DFT results

Compound & Case & Functional & Remark & Site-minimum formation energy, charge +1 [eV] & Defect formation energy at the lowest-energy site (q = -1, only the hydride counted for q = -1) [eV] & Formation energy of a hydroxyl with two nearby trapped electrons at the most stable site in charge state -1 [eV] \\
\hline
a-InGaZnO$_{4}$ (cooled at 3 K/ps) with interstitial H & structure 6, 168 atoms per cell, E$_{F}$ = E$_{C}$, μ = ½E(H$_{2}$) & HISS & a learned potential made the glass; not checked against measurements & -0.92 & 0.43 & -0.13 \\